Simulation summary

| Formula | System | Theory | Remark | Arrhenius activation energy referenced to the adsorbed state at 250 °C [eV] | log10 of the rate constant from the adsorbed state in s⁻¹ at 250 °C | log10 of the backward rate constant (s⁻¹) at 250 °C | −kB d ln k_des/d(1/T) of the gaseous product at 250 °C [eV] | log10 of the first-order rate constant for desorption of the gaseous product in s⁻¹ at 250 °C | lg of the reactive collision probability at the surface at 250 °C |
|---|---|---|---|---|---|---|---|---|---|
| amorphous SiO2 with 4.1 OH per nm² | reaction C2H2N3* + H2 → triazole + H* at a full inhibitor layer of 1,2,4-triazole (bound by triazole + OH* → C2H2N3* + H2O; 3.4 per nm²), 1.45 nm² cell, gas at 10 Pa | transition-state theory on rev-vdW-DF2//r2SCAN+rVV10 | r2SCAN+rVV10 missed its lab check on layers' densities and losses; one patch of a glass that a learned potential made; the slab has a lower form | 1.32 | -2.1 | 1.0 | 0.52 | 11.3 | -15.0 |